MgMn5TiP6O24 in P1 was studied in r²SCAN+U, where its shear modulus equals 39.3 GPa, its Young's modulus equals 104 GPa, its Poisson ratio equals 0.33, its density equals 3.33 g/cm³, its hydrostatic bulk modulus equals 95.6 GPa and its universal anisotropy index equals 0.68.